Computed values

compound  case  theory  remark  oxygen-17 quadrupolar coupling C_Q [MHz]  electric field gradient asymmetry parameter
reduced-density amorphous InGaZnO<sub>4</sub> (ρ = 5.24 g cm⁻³)  O atom (bonded to 1 Ga and 2 Zn at 1.84 to 1.98 Å), quenched sample no. 5, free of defects  DFT (r2SCAN)  such values missed their lab check; a learned potential made the glass  3.44  0.32